Calculated properties

Within optB86b-vdW, Ba$_3$IrAu (space group R3) is found to have a magnetic moment of 0.00 μB/atom.
Within r2SCAN+rVV10, SnGeTe3 (space group P-31m) is found to have a magnetic moment of 0.00 μB/atom.
Zn$_2$SnS$_4$ (space group I$\bar{4}$2m) was studied in HSE06 hybrid DFT, where its magnetic moment equals 0.00 μB/atom.
Within r2SCAN+rVV10, BaS$_2$ (barium disulfide) (space group C2/c) is found to have a magnetic moment of 0.00 μB/atom.
ZrSn$_4$O$_{10}$ (space group P$\bar{1}$) was studied in r2SCAN meta-GGA, where its magnetic moment equals 0.00 μB/atom.
Within rev-vdW-DF2, LaOBr (space group P4/nmm) is found to have a magnetic moment of 0.00 μB/atom.
TaIBr$_4$ (space group P$\bar{1}$) was studied in HSEsol, where its magnetic moment equals 0.00 μB/atom.
Pd$_2$CuSi$_4$ (space group R$\bar{3}$m) was studied in r2SCAN meta-GGA, where its magnetic moment equals 0.00 μB/atom.
Within r2SCAN+rVV10, MgGe$_2$Sb$_2$ (space group Cmcm) is found to have a magnetic moment of 0.00 μB/atom.
Within r2SCAN meta-GGA, Hf$_2$Ti$_3$C$_4$ (space group C2/m) is found to have a magnetic moment of 0.00 μB/atom.
Within r2SCAN+D4, mitrofanovite Pt$_3$Te$_4$ is found to have a magnetic moment of 0.00 μB/atom.
Within r2SCAN+U, Ba₂CoReO₆ (space group Fm3̄m, No. 225) is found to have a magnetic moment of 0.20 μB/atom.
Within r2SCAN+rVV10, YZnAsO (space group P4/nmm) is found to have a magnetic moment of 0.00 μB/atom.
SrTiN2 (space group P4/nmm) was studied in r2SCAN meta-GGA, where its magnetic moment equals 0.00 μB/atom.
Within r2SCAN+rVV10, GdPb$_3$ (space group Pm$\bar{3}$m) is found to have a magnetic moment of 0.00 μB/atom.
Within r2SCAN meta-GGA, Fe$_6$RhGe (space group P4/mmm) is found to have a magnetic moment of 2.21 μB/atom.
NdPd6Au5 (space group Immm) was studied in r2SCAN meta-GGA (remark: 4f moments left out), where its magnetic moment equals 0.00 μB/atom.
Within r2SCAN+rVV10, KZnSb (space group P6$_3$/mmc) is found to have a magnetic moment of 0.00 μB/atom.
Within r2SCAN meta-GGA, Ba$_2$CdGe$_3$ (space group Fmmm) is found to have a magnetic moment of 0.00 μB/atom.
NiAs-type aluminum phosphide was studied in r2SCAN meta-GGA, where its magnetic moment equals 0.00 μB/atom.
Within r2SCAN+rVV10, CrSiSe$_3$ (space group R$\bar{3}$) is found to have a magnetic moment of 0.00 μB/atom.
ErSiO (space group P-3m1) was studied in r2SCAN+rVV10 (remark: 4f moments left out), where its magnetic moment equals 0.00 μB/atom.
PrZn2Ge2 (space group I4/mmm) was studied in r2SCAN meta-GGA (remark: 4f moments left out), where its magnetic moment equals 0.00 μB/atom.
Ag5Ga (space group C2/m) was studied in r2SCAN meta-GGA, where its magnetic moment equals 0.00 μB/atom.
Within HSE06+D3, Ag$_2$CdSnTe$_4$ (space group I$\bar{4}$2m) is found to have a magnetic moment of 0.00 μB/atom.
Fe4Pt5 (space group I4/mmm) was studied in r2SCAN meta-GGA (remark: the magnetic order is undecided), where its magnetic moment equals 1.66 μB/atom.
CuGa3As2Se2 (space group P-4m2) was studied in r2SCAN+rVV10, where its magnetic moment equals 0.00 μB/atom.
Ir2SnSb (space group P-6m2) was studied in r2SCAN+rVV10, where its magnetic moment equals 0.00 μB/atom.
Within r2SCAN meta-GGA, Pr7Pt3 (space group P63mc) (remark: 4f moments left out) is found to have a magnetic moment of 0.00 μB/atom.
Within r2SCAN meta-GGA, TbWFe$_{11}$ (space group Imm2) (remark: 4f moments left out) is found to have a magnetic moment of 2.00 μB/atom.
Within PBE0, YVO4 (space group I41/amd) is found to have a magnetic moment of 0.00 μB/atom.
Sr$_2$CuO$_3$Cl (space group P4/nmm) was studied in r2SCAN+U+rVV10, where its magnetic moment equals 0.00 μB/atom.